Calculated properties

rVV10+U run on CdSnSeTe (R-3m, No. 166), at the lattice parameters of PbSnSeTe finished: electronic density of states near the Fermi level (within about 0.2 eV) = 0.129 states/eV per atom
BLYP run on Zr₂CrIr (Cmmm, No. 65) finished: magnetic moment = 0.2 μ_B/atom